## Si0.5Ge0.5(100)-(2×1), with one H on each dimer atom, etch step (*Ge)2(*SiH)GeF + HF(g) + H2O(g) → (*Ge)(*SiH)GeF2 + *GeH + H2O(g) (HF breaking the Ge-Ge back bond, with H2O as the proton's relay), cell area 1.22 nm²
transition-state theory on rev-vdW-DF2//r2SCAN+rVV10 results
remark: r2SCAN+rVV10 missed its lab check on barriers; one random arrangement of the alloy
log10 of the surface reaction rate constant in s⁻¹ at 25 °C, from the adsorbed state: -11.8
log10 of the surface reaction rate constant in s⁻¹ at 250 °C, from the adsorbed state: -1.8
log10 of the surface reaction rate constant in s⁻¹ at 600 °C, from the adsorbed state: 3.6

## α-cristobalite SiO2(101) with 4.9 single silanols per nm², etch step (*NH)(*O)2SiF + HF(g) + NH3(g) → (*NH)(*O)SiF2 + *OH + NH3(g) (HF breaking the Si-O back bond, with NH3 as the proton's relay; NH in place of one of the site's O neighbours), 1.63 nm² cell
transition-state theory on r2SCAN+rVV10 results
remark: this method missed its lab check on barriers; a barrierless path may exist; a lower adsorbed state, with the proton already passed, may exist; the products lie above the transition state; the saddle may be that of another motion
log10 k (k in s⁻¹, reaction from the adsorbed state, 25 °C): -6.9
log10 k (k in s⁻¹, reaction from the adsorbed state, 250 °C): 1.4
log10 k (k in s⁻¹, reaction from the adsorbed state, 600 °C): 5.8

## H-covered Si(001)-(2×1) with rebonded SB step edges, apart from the reacting sites, reaction GeH3CH3(g) → GeH2CH3* + H* (dissociative adsorption) at two neighbouring rebonded atoms at a step's foot (bare Si and bare Si), surface supercell of 4.73 nm²
transition-state theory on HSE06-D3(BJ)//r2SCAN+rVV10 results
remark: r2SCAN+rVV10 missed its lab check on barriers
log10 of the surface reaction rate constant in s⁻¹, starting from the adsorbed state, at 800 °C: 11.7
log10 of the surface reaction rate constant in s⁻¹, starting from the adsorbed state, at 1000 °C: 11.8

## β-Si3N4(0001) terminated with 6.0 NH2 and 6.0 NH groups per nm², reaction N-H* + AlEt3 → N-AlEt2* + C2H6 (first ligand exchange), surface supercell of 1.50 nm²
transition-state theory on HSE06-D3(BJ)//r2SCAN+rVV10 results
remark: r2SCAN+rVV10 missed its lab check on barriers
log10 of the surface reaction rate constant in s⁻¹, starting from the adsorbed state, at 100 °C: -2.2
log10 of the surface reaction rate constant in s⁻¹, starting from the adsorbed state, at 200 °C: 0.9
log10 of the surface reaction rate constant in s⁻¹, starting from the adsorbed state, at 300 °C: 3.0
log10 of the surface reaction rate constant in s⁻¹, starting from the adsorbed state, at 400 °C: 4.4

## otherwise H-terminated 4H-SiC(0001) with bilayer steps, reaction Cl* + H* → HCl(g) (recombinative desorption) at an atom of a step's edge and the lower terrace's nearest (C-Cl and Si-H), surface supercell of 2.62 nm²
transition-state theory on RPBE//r2SCAN+rVV10 results
remark: r2SCAN+rVV10 missed its lab check on barriers
log10 of k in 1/s for the activated step at a temperature of 1100 °C: 6.3
log10 of k in 1/s for the activated step at a temperature of 1350 °C: 7.5
log10 of k in 1/s for the activated step at a temperature of 1600 °C: 8.4

## β-Ga2O3(010), hydroxylated, terminal OH 5.8 nm⁻², bridging OH 5.8 nm⁻², reaction O-ZnEt* + H2O → O-Zn(OH)* + C2H6 (co-reactant's ligand exchange; following O-H* + ZnEt2 → O-ZnEt* + C2H6; the grafted Zn is bonded to one O and two OH of the surface), surface supercell of 1.37 nm²
transition-state theory on HSE06-D3(BJ)//r2SCAN+rVV10 results
remark: r2SCAN+rVV10 missed its lab check on barriers; the barrier may be largely the molecule's release from another site
log10 of the surface reaction rate constant in s⁻¹, starting from the adsorbed state, at 300 °C: 8.3
log10 of the surface reaction rate constant in s⁻¹, starting from the adsorbed state, at 400 °C: 8.9

## otherwise H-covered Ge(001)-2×1, reaction Cl* + H* → HCl(g) (recombinative desorption; both atoms leave one Ge atom) with both atoms from the first of two neighbouring top atoms that aren't dimerised (GeH-Cl and SnH-H), 2.56 nm² cell
transition-state theory on RPBE//r2SCAN+rVV10 results
remark: r2SCAN+rVV10 missed its lab check on barriers
log10 of k in 1/s for the activated step at a temperature of 300 °C: 0.2
log10 of k in 1/s for the activated step at a temperature of 400 °C: 2.2
log10 of k in 1/s for the activated step at a temperature of 500 °C: 3.7